{"formula": "half-Heusler BiCuMg", "xc": "r2SCAN meta-GGA", "electronic DOS in a window of about ±0.2 eV centered on the Fermi energy [states/eV per atom]": 0.158, "Fermi-surface average of vF [10⁵ m/s]": 7.842}
{"formula": "cubic ZrSi", "sg": "Fm-3m", "xc": "DFT (PBEsol)", "electronic DOS in a window of about ±0.2 eV centered on the Fermi energy [states/eV per atom]": 0.244, "Fermi-surface average of vF [10⁵ m/s]": 4.495, "Voigt–Reuss–Hill shear modulus [GPa]": 48.94, "E_VRH [GPa]": 129.6, "elastic constant C11 [GPa]": 298.4, "elastic constant C12 [GPa]": 35.48}
{"formula": "rhombohedral Cd6Sb3As", "sg": "R-3m", "xc": "r2SCAN meta-GGA", "electronic DOS in a window of about ±0.2 eV centered on the Fermi energy [states/eV per atom]": 0.280}
{"formula": "ZrPd3Si2Ge2", "sg": "Pm", "xc": "TPSS", "electronic DOS in a window of about ±0.2 eV centered on the Fermi energy [states/eV per atom]": 0.505}
{"formula": "cubic perovskite ZrCdO3", "xc": "DFT-LDA", "electronic DOS in a window of about ±0.2 eV centered on the Fermi energy [states/eV per atom]": 0.249}
{"formula": "ThCr2Si2-type Fe2BaAs2", "xc": "DFT-LDA", "electronic DOS in a window of about ±0.2 eV centered on the Fermi energy [states/eV per atom]": 0.673}
{"formula": "tetragonal SnCdO2", "sg": "P4/nmm", "case": "on the lattice of ZnSnO2", "xc": "PBE+D3", "electronic DOS in a window of about ±0.2 eV centered on the Fermi energy [states/eV per atom]": 0.175}
{"formula": "rhombohedral Cu4SrAs2", "sg": "R-3m", "xc": "MS2", "electronic DOS in a window of about ±0.2 eV centered on the Fermi energy [states/eV per atom]": 0.237}